Simulation summary

With LDA, we obtain for neutral Pd_i in LaY3Pd12 (P4/mmm) (32-atom cell, from the pure elements) (remark: doubtful: it includes the strain energy of another functional's geometry) a formation energy of 0.46 eV. With HSE06, we obtain for YLu3S3O4 (Amm2) (remark: doubtful: it includes the strain energy of another functional's geometry) an energy of mixing from Y4S3O4 and Lu4S3O4 in the Amm2 structure of 4.303 meV/atom. Calculations on P_S (site 1 of 3) in ordered In3Se1.5S2.5 (R3m) (1 in 10) with r²SCAN yield a density of states within about 0.4 eV of the Fermi level of 0.153 states/eV per atom. Calculations on Zn2Si33C35 (P1) (close pair) with r²SCAN yield a shortest distance between the two Zn atoms of 2.947 Å.